- (2-1-11)-oriented CsMo3Cl7 surface (space group P-31c): r2SCAN+U+rVV10 E_surf 0.2 J/m2
- (111)-oriented MgHg2 surface (space group I4/mmm): r²SCAN E_surf 0.5 J/m2